Simulation summary

| Compound | Symmetry | Functional | Remark | Mixing energy relative to La and Li in the Fm-3m structure [meV atom⁻¹] |
|---|---|---|---|---|
| LaLi3 | Pm-3m, no. 221 | PET-OMAD-S (machine-learned potential) | doubtful: the cell and its end members may not have kept one structure | 350.6 |